First-principles data

sulfur substituting for silicon at the Σ3 (112)[11̄0] symmetric tilt grain boundary in fluorite CoSi₂, one solute atom per 1.04 nm²; r²SCAN (remark: not checked against measurements); segregation energy from a substitutional site in bulk CoSi2 (negative if bound) (most stable site): -0.22 eV